{"formula": "Y3NbO7", "sg": "Cmcm, #63", "xc": "PBEsol", "remark": "without LO-TO splitting", "top optical phonon [cm-1]": 894}
{"formula": "CoNi4Al5", "sg": "P3m1, #156", "xc": "EAM (force field)", "remark": "doubtful: it relaxed to a cell whose proportions differ from the given one's by over 8%; without LO-TO splitting", "top optical phonon [cm-1]": 309}
{"formula": "Zr2In2C", "sg": "R-3m, #166", "xc": "PET-OMAD-S (machine-learned potential)", "remark": "without LO-TO splitting", "top optical phonon [cm-1]": 586}
{"formula": "AuCuZn2", "sg": "Pmmn", "case": "-2.4% biaxial strain in the (001) plane, other dimensions held", "xc": "PBEsol", "remark": "without LO-TO splitting", "top optical phonon [cm-1]": 235}
{"formula": "YAlCO", "sg": "P6_3mc, #186", "xc": "SevenNet-l3i5 (machine-learned potential)", "remark": "without LO-TO splitting", "top optical phonon [cm-1]": 668}
{"formula": "Hf2VNiSi4", "sg": "Pmm2, #25", "xc": "PET-OMat-S (machine-learned potential)", "remark": "doubtful: it relaxed to a cell whose proportions differ from the given one's by over 8%; without LO-TO splitting", "top optical phonon [cm-1]": 432}
{"formula": "HfSn3S4Te4", "sg": "C2", "xc": "MACE-MPA-0 (machine-learned potential)", "remark": "without LO-TO splitting", "top optical phonon [cm-1]": 296}
{"formula": "Ca2Rh", "sg": "Pnma, #62", "xc": "PBEsol", "remark": "without LO-TO splitting", "top optical phonon [cm-1]": 229}
{"formula": "Co4PtCu", "sg": "P-6, #174", "xc": "LDA", "remark": "without LO-TO splitting", "top optical phonon [cm-1]": 287}
{"formula": "HfNiSi3", "sg": "Cmmm, #65", "xc": "PBEsol", "remark": "without LO-TO splitting", "top optical phonon [cm-1]": 526}
{"formula": "C6H7NO3", "sg": "P2_1/m, #11", "xc": "rVV10", "remark": "without LO-TO splitting", "top optical phonon [cm-1]": 3168}
{"formula": "KSrGeO3F", "sg": "P-6m2, #187", "xc": "PBEsol", "remark": "without LO-TO splitting", "top optical phonon [cm-1]": 833}